DFT results

When GeSi2O2 (P4_2/mnm, #136) is calculated with r2SCAN meta-GGA, the calculated min. direct gap is 1.88 eV.
When FeInReO6 (P-42_1m, #113) is calculated with HSE06 hybrid DFT, the calculated min. direct gap is 1.71 eV.
When Na2S5 (Pccn) (no spin) is calculated with HSE06 hybrid DFT, the calculated min. direct gap is 2.27 eV and the density ρ is 1.90 g/cm^3. Experimentally, Na2S5 (Pnma) has a density of 2.08 g/cm³.
When ZrNb2O7 (C2/c) is calculated with r2SCAN meta-GGA, the calculated min. direct gap is 3.45 eV.
When Cu2SiO3 (P1) is calculated with r2SCAN meta-GGA, the calculated min. direct gap is 0.73 eV.
When Ba2CeZrO6 (R-3, #148) is calculated with HSE06 hybrid DFT, the calculated min. direct gap is 4.27 eV.
We ran HSE06 hybrid DFT on SrO (P6_3/mmc, #194) and found that its calculated min. direct gap is 4.53 eV. In experiments on SrO (NaCl type, Fm-3m), the smallest direct gap is 5.79 eV (single crystal, 2 K, direct gap at X point).
When Sr2O(O3) (P4_2, #77) is calculated with r2SCAN meta-GGA, the calculated min. direct gap is 2.65 eV.
We ran r2SCAN meta-GGA on BaLa3As3S (P4/nmm, #129) and found that its calculated min. direct gap is 0.12 eV.
When Ca2Bi2(PO4)3Cl (P1, #1) is calculated with r2SCAN+rVV10, the calculated min. direct gap is 3.63 eV.
We ran r2SCAN meta-GGA on Sr3La2As4 (P2_1, #4) and found that its calculated min. direct gap is 0.99 eV.
We ran HSE06 hybrid DFT on CsAu (I4_1/acd, #142) and found that its calculated min. direct gap is 1.26 eV and its calculated energy gap including spin-orbit interaction is 1.16 eV. Experiment gives CsAu (Pm-3m) an optical gap of 2.5 eV (strong excitonic absorption threshold, weaker absorption at lower energies, optical absorption).